Calculated properties

| Crystal | Space group | System | Functional | Remark | Result | measured |
|---|---|---|---|---|---|---|
| BaTi6O13 | P-1 | - | DFT-HSE06 | - | calculated least direct gap 4.42 eV; density 4.58 g/cm³; energy above competing phases 10 meV/atom | - |
| NaPd6Sn4 | P-6m2 | - | DFT-r2SCAN | - | density 8.98 g/cm³; energy above competing phases 9 meV/atom; cohesive energy 4.01 eV/atom; states at Fermi level 0.33 per eV per atom | - |
| alpha-stannous selenide | - | - | r2SCAN+rVV10 | - | density 6.01 g/cm³; energy above competing phases -93 meV/atom; cohesive energy 3.54 eV/atom | density 6.17 g/cm³ (273 K), cohesive energy 619 kJ/mol (heats of formation) |
| tetragonal strontium orthogermanate | I4/mmm | - | r2SCAN+U | - | volume 13.0 Å³ per atom | - |
| cubic ordered GaSb0.75As0.25 | P-43m | Co in an interstitial position | the study of a defect (r2SCAN+rVV10, against HSE06's band edges) | - | defect's formation energy in mid-gap, under the growth that favours it 1.76 eV; interstitial's formation energy in mid-gap, from its element 1.60 eV | - |
| ScAsTe | Pnma | - | r2SCAN+rVV10 | - | volume 22.2 Å³ per atom | - |
| rhombohedral NbAuF6 | R-3 | - | DFT-r2SCAN | - | density 5.17 g/cm³; cohesive energy 4.45 eV/atom | - |
| trigonal InCd2Sc3 | P-3m1 | - | r2SCAN+rVV10 | - | volume 21.7 Å³ per atom | - |
| hexagonal Ba2Ge5Si3O18 | P-6 | (10-10) facet | DFT-r2SCAN | may be polar | surface energy 1.39 J/m² | - |
| rhombohedral AlGeTe | R-3m | - | evGW0 | - | calculated band gap 1.45 eV | - |
| monoclinic Ir8SiAs23 | Pm | - | DFT-r2SCAN | - | energy of formation -0.48 eV per atom | - |
| rhombohedral Ti4KN5 | R-3m | - | DFT-r2SCAN | - | net moment 0.00 μB per atom | - |